Within DD-PBE0 on HSE06 geometries, the silver interstitial (Ag(i)) in alpha-Al2O3 (0 charge state, S = 1/2, symmetry close to C3) (remark: this charge is never the stable one) is found to have a total net spin on silver atoms of 0.18 electrons, a total net spin on aluminum atoms of 0.35 electrons and a total net spin on oxygen atoms of 0.46 electrons.
One H2O molecule in Hf2Si2O5N2 in non-crystalline form was studied in rev-vdW-DF2 on r²SCAN+rVV10 geometries (remark: not checked against measurements; a learned potential made the glass; for the intact gas, which may also react with the glass), where its median over 5 cells of the minimum solution energy (relative to the free gas, negative if bound) equals -1.09 eV.
Within RPBE on r²SCAN geometries, a palladium dopant on a tantalum site (Pd(Ta)) in TaN [P-6m2] (element-rich limits at μi = μi(pure element) or where a vacancy formation energy reaches zero, other compounds neglected) (remark: not checked against measurements) is found to have a dissolution energy of Pd from bulk Pd (Ta-rich) of 3.69 eV and a dissolution energy of Pd from bulk Pd (N-rich) of 1.80 eV.
Within r²SCAN on r²SCAN+rVV10 geometries, a substrate-free Hf0.5Zr0.5O2 film 6 cation layers thick, cut parallel to the (-111) plane of the monoclinic P21/c crystal (Hf and Zr in alternate planes, with 2 H2O taken up on each face, doped with 1 Sr for Hf and 1 O vacancy per 44 Å² cell, dopants in the second cation layer at the face with the higher vacuum level before doping) (remark: not checked against measurements; sensitive to the arrangement of H) is found to have a change with doping in E_vac(high) − E_vac(low), with high and low denoting the faces as ranked before doping of -0.64 eV.
Within PBEsol ΔSCF on r²SCAN+rVV10 geometries, a C atom (bonded to 2 F, and to N and Ti of the surface) of intact adsorbed CF2 on pristine TiN (100) facet (surface coverage 0.86 nm⁻²) (remark: its lab check passed, but had no case like this) is found to have a C 1s binding energy (referenced to the Fermi level, calibrated to one measured line) of 288.03 eV.
solid Hf(C5Me5)2H2 (molecular crystal, space group P21212, Z = 8 per primitive cell, hypothetical packing taken from the Zr analogue) was studied in r²SCAN+rVV10//rev-vdW-DF2 (remark: the same calculation in rev-vdW-DF2 missed its lab check on differences between like compounds), where its energy of sublimation in the static-lattice approximation equals 126.9 kJ/mol and its molar enthalpy of sublimation at T = 298 K, taken as the electronic sublimation energy minus 2RT equals 122.0 kJ/mol.
Within r²SCAN+rVV10, initially bare rutile GeO2(110), after replacing 2.8 O per nm² by S (1.07 nm² surface cell) (remark: from a provisional projection; sensitive to the slab's thickness) is found to have an ICOHP(S-Ge), mean for added S bonded to 2 Ge of -6.44 eV and a mean sulfur–germanium bond order (ICOBI) for added sulfur bound to 2 Ge of 0.85.
Si–O bond cleavage in Si(OSiH3)2(OH)-OSiH3 (a cluster model of SiO2) by H3PO4 together with H3O⁺ in aqueous solution (3 extra explicit H2O, [preassociated etchant] = 1 M, associative mechanism) was studied in LC-ωPBE-D3(BJ)/SMD//B3LYP-D4 (remark: this method missed its lab check; the change with temperature is unreliable), where its per-bond log10 TST rate (rate in s⁻¹) for 1 M preassociated etchant at T = 80 °C equals -0.1 and its per-bond log10 TST rate (rate in s⁻¹) for 1 M preassociated etchant at T = 160 °C equals 0.1.
Ga on As's site in zinc-blende GaAs [F-43m] (net spin 0 μB at charge 0 and 1 μB at charge -1) was studied in r2SCAN (remark: the spin is unsure; such values missed their lab check), where its emission FWHM at 0 K for electron capture in charge state 0 equals 0.12 eV and its emission linewidth at 0 K for hole capture by the -1 charge state equals 0.08 eV.
Within r2SCAN, ZrSi2 [Cmcm] (C49 (axes c < a < b), relaxed uniaxial tension in the [001] direction) is found to have a ΔV/V0 at 1% tensile strain of 0.5 %, a ΔV/V0 at 2.5% tensile strain of 1.3 %, a ΔV/V0 at 5% tensile strain of 2.6 % and a ΔV/V0 at 7.5% tensile strain of 3.8 %.
a (111) superlattice of perovskite BaTiO3 and CaTiO3 (3 and 1 cation planes in turn, stress-free, space group P1, pseudocubic axes a ≤ b ≤ c) was studied in PBEsol (remark: the same calculation in PBEsol on the r2SCAN+rVV10 structure missed its lab check), where its ε∞ along a equals 6.18, its ε∞ (E ∥ b) equals 6.14 and its ε∞ along c equals 5.49.
The reaction Zr* + 4 F* + Hdmae(g) → ZrF3(dmae)(g) + HF(g) (dmae = 2-dimethylaminoethoxide) at the added Zr atom (originally bonded to 6 F) on β-ZrF4(100) with one additional formula unit of ZrF4 (1.54 nm² surface cell) was studied in RPBE//r²SCAN+rVV10 (remark: r2SCAN+rVV10 missed its lab check on which materials etch), where its overall reaction energy, normalised to the number of atoms removed equals -0.02 eV.